Cd4Pt2InAl (P-6m2)
functional: PET-OMAD-S (machine-learned potential)
E_f: -0.35 eV/atom

AgAuO2 (Pmmm, No. 47)
functional: WC
D(E) averaged from about 0.2 eV below to about 0.2 eV above EF: 0.358 states/eV per atom
mean magnitude of the group velocity on the Fermi surface: 3.093 10⁵ m/s

YCo4Ga (F-43m, No. 216)
functional: GGA-PBEsol
E_f: -0.18 eV/atom

KNa2PO3S (Cm, No. 8), ε_biax = -1% in the (001) plane
functional: r2SCAN meta-GGA
longest center-to-vertex distance in the O coordination polyhedron: 1.536 Å
εzz (z normal to the (001) plane): 0.670 %

K2ZrBr5I (I4mm, No. 107)
functional: GGA-PBEsol
atomic volume: 34.4 Å3/atom

Nb2RuNi (P4/mmm, No. 123)
functional: HISS
lowest zone-center optical phonon frequency (negative if imaginary): 131.0 1/cm

CuSb2 (Pnnm, No. 58)
functional: r2SCAN meta-GGA
crystallographic density Dx: 7.350 g/cm^3
⟨dNN⟩: 2.637 Å
cell length a: 5.215 Å
length of lattice vector b: 6.535 Å
lattice parameter c: 4.071 Å
mean bond length between the Cu site and its 6 nearest neighbours: 2.652 Å

Mg3Cd2HgS6 (C2/m, No. 12)
functional: GGA-PBEsol
remark: doubtful: the cell and its end members may not have kept one structure
MgHgS2–MgCdS2 mixing energy (R-3m endmembers as reference): -1.488 meV per atom

Ga3As2Sb (P3m1, No. 156)
functional: r2SCAN meta-GGA
compression modulus: 63 GPa

SrLaAuSTe2 (Cmcm)
functional: GGA-PBEsol
compression modulus: 50 GPa

RbCsGaF5 (Pmmm, No. 47)
functional: PBEsol+D3
calculated band gap Eg: 5.55 eV

ZnTe (P6422, No. 181)
functional: DFT-LDA
E_f: -0.27 eV/atom
measured: ZnTe (zincblende, F-43m): formation enthalpy -119.2 kJ/mol (298 K)

BiTeF (R-3m, No. 166)
functional: GGA-PBEsol
lowest zone-center optical phonon frequency (negative if imaginary): -84.36 1/cm

SrLaPd2P2 (P-3m1, No. 164)
functional: GGA-PBEsol
calculated band gap Eg: 0.00 eV

HfMoS3Te (P3m1, No. 156), at 1 GPa
functional: LDA (VWN)
D(E) averaged from about 0.2 eV below to about 0.2 eV above EF: 0.623 states/eV per atom

CaWO4 (I41/a)
functional: SCAN+rVV10
E_f: -2.92 eV/atom
measured: formation enthalpy -387 kcal/mol (298 K)

Zr3N4 (R-3m, No. 166), ε_biax = +1.6% in the (0001) plane
functional: GGA-PBEsol
strain energy: 8.348 meV per atom
half-trace of the in-plane stress tensor (compression negative): 6.875 GPa

HgSc4As4Se (R3m), +3% uniaxial strain along [11-20], other dimensions held
functional: r2SCAN meta-GGA
calculated direct band gap: 1.667 eV

V4ZnAlN2 (P-6m2)
functional: r2SCAN+D3(BJ)-ATM+SOC
atomic volume: 11.4 Å3/atom

Y3CuSnS7 (P63)
functional: HSE06 hybrid DFT
remark: without LO-TO splitting
highest-frequency Γ mode without LO–TO splitting: 394 1/cm

SrSnSSe (Pmm2)
functional: r2SCAN meta-GGA
atomic volume: 28.6 Å3/atom

CuYGe (P63mc, No. 186), with the lattice vectors of CuYSn
functional: HSE06 hybrid DFT
remark: without LO-TO splitting
highest-frequency Γ mode without LO–TO splitting: 190 1/cm

IrRh2Al4 (Cmmm, No. 65)
functional: HSE06 hybrid DFT
remark: doubtful: it includes the strain energy of another functional's geometry
E_f: -1.10 eV/atom

MgBeSe2 (P-4m2, No. 115)
functional: GGA-PBEsol
Γ-point frequency of the computational cell's topmost phonon branch: 508.8 1/cm